1. CsCl-type muriate of potash, (110) surface, t_film = 7.9 Å: LDA (remark: doubtful: it includes the strain energy of another functional's geometry) surface energy 0.29 J/m2; vs observed: KCl (Fm-3m): mean surface energy = 0.11 J/m² (298 K)
2. platinum dialuminide (PtAl₂) (#140), (100) surface, t_film = 9.1 Å: PBEsol (remark: doubtful: it includes the strain energy of another functional's geometry) surface energy 1.55 J/m2